compound	symmetry	case	method	remark	conduction band minimum below the vacuum level [eV]
RhLiRb2Br6(10-10) surface	P-3m1, no. 164	6.3 Å film	HSE12s+SOC	-	3.21
Au2SrSiSe4(100) surface	I222, no. 23	6.6 Å film	HSE	-	2.91
Cd2MgTe3(110) surface	Cmc21, no. 36	4.5 Å film	sX-LDA	-	3.40
Cs2OsO2F4	C2/m	(010) surface, 9.5 Å film	HSEsol+SOC	-	3.66
GaRbSbH(11-20) surface	P3m1, no. 156	4.4 Å film	HISS	-	2.40
MgCa2O3(11-20) surface	P-3m1, no. 164	9.7 Å film	r2SCAN+D3(BJ)	-	1.13
Li5CuO4	C2/m	(100) surface, 6.7 Å film	GGA-PBEsol	-	4.71
ordered MgS0.2Te0.8(100) surface	I-4m2, no. 119	6.7 Å film	r²SCAN	doubtful: the cells may differ in a second way, such as a distortion that only some of them made, so their differences needn't come from the stated change	3.11
Fr2TlAlF6	Fm-3m	(110) surface, 9.6 Å film	HSE	-	1.94
Na2ZrTeO6	R-3	(11-20) surface, 8.3 Å film	r²SCAN	-	4.43
Ga4GeSb2Te	I-42m	(100) surface, 12.1 Å film	r²SCAN	-	3.85
In4GaP4As	I-4m2	(100) surface, 4.1 Å film	HSE	-	3.58
SrCuBiS3	P21/m	(010) surface, 7.9 Å film	PBEsol+D3(BJ)	-	3.16
LuScO3	Pnma	(100) surface, 8.4 Å film	r2SCAN+rVV10	-	2.63
CsICl6(11-20) surface	R-3m, no. 166	20.0 Å film	HSE	-	4.61
perovskite RuYO3(100) surface	-	8.7 Å film	r²SCAN	-	4.17
Cs5F4Cl	C2/m	(100) surface, 12.5 Å film	EV93	-	1.06
GaIn4As2Sb3(100) surface	Imm2, no. 44	6.7 Å film	GGA-PBEsol	-	4.55
zinc metatitanate(010) surface	Cmc21, no. 36	13.7 Å film	HISS	-	2.98
GaAl2B3N6(10-10) surface	P31m, no. 157	4.3 Å film	LDA	-	3.42
Tl2MgCl4(001) surface	C2/m, no. 12	15.1 Å film	HSE	-	2.32
Al2InN3(010) surface	Cc, no. 9	14.6 Å film	GGA-PBEsol	-	3.87
TlCl	Fm-3m	(001) surface, 12.7 Å film	TASK	-	0.88
Ba2NaO6I(110) surface	Fm-3m, no. 225	11.7 Å film	HSE	-	2.59
NbNa3Se4(001) surface	I-43m, no. 217	18.4 Å film	AM05	-	4.23
β-BiCsS2(001) surface	-	7.2 Å film	HSE	-	2.12
gallium vanadate(001) surface	C2/m, no. 12	12.4 Å film	optB88-vdW	-	4.82
ordered Ga0.6Al0.4P(100) surface	C2, no. 5	4.3 Å film	LDA	-	4.26
Ni2TiNa2S4(010) surface	C2/m, no. 12	3.5 Å film	HSE	-	3.99
AlIn3N3P(010) surface	Cm, no. 8	7.1 Å film	LAK	-	3.88
Mg2SrP2(11-20) surface	P-3m1, no. 164	8.6 Å film	GGA-PBEsol	-	2.78
TiHf2S4Se2	C2/m, no. 12	2D form, 1 layer	LDA	-	5.59